DFT results

With r2SCAN, we obtain for Na2MnN4H8(100) (P21/c) (outermost layer 2 H, subsurface half a plane of H, half a plane of N, N, half a plane of H and NaMn, from the bulk band edges) a CBM depth below vacuum of 2.04 eV.

With r2SCAN+rVV10, we obtain for C22H22CoN4O6 (P-1) a monolayer thickness t (top to bottom atomic plane) of 4.77 Å, an interlayer distance in the bulk crystal of 4.70 Å and a shortest interatomic distance between layers of 1.84 Å.

Calculations on a neutral copper vacancy in Al2CuSi2O7F2 (Pnma) (at the Cu-rich extreme) with r2SCAN yield an unrelaxed defect formation energy of 5.68 eV and a total magnetic moment change ΔM of 1.1 μB.

With HSE06, we obtain for normal spinel In2MgS4(211) (outermost layer half a plane of In2S4, subsurface S, from the bulk band edges) an ionization potential of 7.89 eV.

Calculations on Co4MgTb(100) (F-43m) (outermost layer half a plane of Mg, subsurface 2 Co) with r2SCAN (remark: 4f moments left out) yield a local moment on the cobalt atoms nearest the surface of 1.78 μB.

With r2SCAN, we obtain for TlCs(011) (Fddd) (outermost layer Cs, subsurface Cs and Cs) an empty surface state depth below E_C of 0.11 eV and an isotropic part of the surface stress tensor (positive for tension) of 0.3 N/m.

With PBE0, we obtain for C on Si's site next to O on N's site in β-Si3N4 (P63/m) (remark: the host may rearrange around O_N(-1)) an E_b (C(Si) (q = 0) + O(N) (q = -1) -> (C(Si)–O(N)) (q = -1), > 0 is attractive) of 2.57 eV and an E_b (C(Si) (q = -1) + O(N) (q = -1) -> (C(Si)–O(N)) (q = -2), > 0 is attractive) of 2.25 eV.

Calculations on a magnesium-on-lanthanum substitution in CuLaSe2 (P21/c) with r2SCAN with HSE06 band edges (remark: further charges may be stable) yield a (+/−) CTL above the VBM of 0.06 eV and a (+/−) CTL below the CBM of 1.66 eV.

Calculations on a fluorine-on-selenium substitution in SrRa2Se3 (P-3m1) (2d position, fractional coordinates 1/3, 2/3, 0.85) with r2SCAN+rVV10 with HSE06 band edges yield a (+/0) CTL above the VBM of 2.92 eV and a (+/0) CTL below the CBM of 0.04 eV.

Calculations on SmKF4(001) (Pnma) (outermost layer K, subsurface F, from the bulk band edges) with r2SCAN (remark: 4f levels left out) yield a CBM depth below vacuum of -1.20 eV.

With HSE06, we obtain for a nitrogen–zinc defect pair (N(Si)–Zn(Si)) in diamond cubic Si (Fd-3m) (remark: at or just beyond a band edge in HSE06) a (+/0) CTL above the VBM of -0.07 eV and a (+/0) CTL below the CBM of 1.21 eV.

With r2SCAN+rVV10, we obtain for a self-trapped hole in Rb6InP3S14 (C2/c) an E_ST of 0.35 eV, an energy level above the valence band maximum of 1.26 eV and a lattice distortion energy of 0.91 eV.

Calculations on BN (P63/mmc) with r2SCAN+rVV10 yield an E_exf of 21.8 meV/Å², an energy cost per atom of exfoliating a layer of 59 meV/atom, an IE (monolayer) of 6.04 eV and an E_vac − E_CBM (monolayer) of 0.85 eV.

With r2SCAN+rVV10, we obtain for C13H10CdFNO5(-111) (P-1) (outermost layer O (out of C2O2), subsurface CHO (out of C2H5O2F), CH4OF (out of C2H5O2F), C2O (out of C2O2) and 2 C) a surface energy of 0.29 J m-2.

Calculations on titanite-type TaAlCaO5(11-2) (outermost layer O, subsurface O and CaAlO, from the bulk band edges) with r2SCAN yield a CBM depth below vacuum of 3.48 eV.

With r2SCAN with HSE06 band edges, we obtain for a nitrogen vacancy in SnMg2GeN4 (Pmn21) (2a site at x = 0, y = 0.36, z = 0.11, in equilibrium with the competing phases the host would decompose into) a formation energy at the VBM for charge state +3 of -0.63 eV, a formation energy at the VBM for charge state +2 of -0.32 eV, a formation energy at the VBM for charge state +1 of 0.00 eV, a formation energy at the VBM for charge state 0 of 2.37 eV and a formation energy at the VBM for charge state -1 of 5.25 eV.